Simulation summary

crystal & space group & case & method & result & expt. \\
\hline
BaO$_{3}$ & Aea2 & - & HSE06 & calculated smallest direct gap 4.318 eV & - \\
Rb2CdZrO4 & I-4 & on the lattice of K2CdZrO4 & DD-r²SCANH & calculated smallest direct gap 6.325 eV & - \\
InGaSTe & P-3m1 & (0001) biaxial strain, ε$_{∥}$ = -1.5%, ε$_{⊥}$ = 0 & HSEsol & calculated smallest direct gap 0.342 eV & - \\
Rb$_{3}$CuI$_{2}$ & Immm & +0.5% biaxial strain parallel to (001) & DD-RSH-CAM & calculated smallest direct gap 3.811 eV & - \\
Te2Se & P63mc & +2% uniaxial strain along [1-100] & DSH & calculated smallest direct gap 0.821 eV & - \\
CsMgRhCl$_{6}$ & P312 & - & N12-SX & calculated smallest direct gap 3.761 eV & - \\
SrCaAl2Si2O8F2 & C2 & -2.25% biaxial strain in the (010) plane, other dimensions held & GW (G₀W₀@r²SCAN) & calculated smallest direct gap 8.543 eV & - \\
GaAl4N5 & I4/m & at 8 GPa & HSE06 & calculated smallest direct gap 5.529 eV & - \\
ordered GaP$_{0.5}$Sb$_{0.5}$ & R3m & +1.2% biaxial strain parallel to (0001) & revPBE0+SOC & calculated smallest direct gap 0.617 eV; energy relative to the unstrained cell 3.215 meV/atom; mean in-plane stress, positive in tension 1.703 GPa & - \\
3R-molybdenum disulfide & - & uniaxially strained by +2% along [1-100], zero transverse strain & PBE0 & calculated smallest direct gap 2.877 eV & - \\
Na$_{2}$PtI$_{6}$ & R-3 & uniaxial strain ε = -3% along [11-20] & rVV10 & calculated smallest direct gap 1.112 eV & - \\
Zn$_{3}$SSe$_{2}$ & I-4m2 & - & PBEsol & calculated smallest direct gap 1.446 eV & - \\
Ba$_{2}$LaNbO$_{6}$ & R-3 & lattice fixed to that of Ba$_{2}$LaBiO$_{6}$ & DD-PBE0 & calculated smallest direct gap 5.055 eV & - \\
CClF3 & Cmc21 & at 6 GPa & BLYP+D3(BJ) & calculated smallest direct gap 6.075 eV & - \\
strontium carbonate (SrCO$_{3}$) & Imm2 & lattice fixed to that of BaCO$_{3}$ & PBEsol & calculated smallest direct gap 4.195 eV & - \\
ordered PbS$_{0.25}$Te$_{0.75}$ & C2/m & uniaxial strain ε = -0.75% along [010] & r²SCAN0 & calculated smallest direct gap 1.913 eV & - \\
Ba$_{2}$LaBiO$_{6}$ & C2/m & uniaxial strain ε = -3% along [010] & r2SCAN & calculated smallest direct gap 2.739 eV & unstrained Ba2LaBiO6 (monoclinic double perovskite, C2/m): optical gap 1.77 eV (powder, diffuse reflectance) \\
Li3SbS4 & P-43m & - & LAK & calculated smallest direct gap 1.992 eV & - \\
Hg$_{2}$ZnSe$_{3}$ & P3m1 & under 8 GPa & HSEsol & calculated smallest direct gap 0.532 eV & - \\
CoIr$_{3}$Sb$_{4}$Te$_{4}$ & R3 & +1.2% biaxial strain parallel to (0001) & HSE03 & calculated smallest direct gap 1.244 eV & - \\
silver phosphate (Ag$_{3}$PO$_{4}$) & P-3m1 & uniaxial strain ε = +1% along [11-20] & HSE06 & calculated smallest direct gap 2.391 eV; energy relative to the unstrained cell 0.297 meV/atom; uniaxial stress, positive in tension 0.650 GPa & - \\
Ge4S2SeTe & Cm & at 1.5 GPa & r2SCAN & calculated smallest direct gap 0.569 eV & - \\
ordered Ga$_{0.5}$Al$_{0.5}$Sb & R3m & - & PBEsol & calculated smallest direct gap 0.291 eV & - \\
ScSeF & C2/m & +0.75% biaxial strain parallel to (001) & GW (G₀W₀@r²SCAN) & calculated smallest direct gap 3.321 eV & - \\
wurtzite ZnSe & P63mc & +2% uniaxial strain along [1-100] & HSE06 & calculated smallest direct gap 2.392 eV & unstrained ZnSe (wurtzite, P63mc): band gap 2.8 eV \\
α-lithium oxide & - & uniaxially strained by +1% along [001], zero transverse strain & PBEsol & calculated smallest direct gap 5.245 eV & - \\
Ba$_{2}$CaF$_{6}$ & Immm & - & PBE0 & calculated smallest direct gap 9.464 eV & - \\
MgHg3Se4 & P-43m & - & evGW0@r²SCAN & calculated smallest direct gap 0.538 eV & - \\
HgZn$_{7}$S$_{6}$Te$_{2}$ & P3m1 & +2% biaxial strain parallel to (0001) & TPSSh & calculated smallest direct gap 0.912 eV & - \\
sulvanite-type copper vanadium telluride & - & - & RS-DDH & calculated smallest direct gap 1.354 eV & - \\
CdCN2 & R-3m & +1% biaxial strain in the (0001) plane & GW (G₀W₀@HSE06) & calculated smallest direct gap 4.202 eV & - \\
2H-YCuO2 & P63/mmc & - & PBE0 & calculated smallest direct gap 4.951 eV & - \\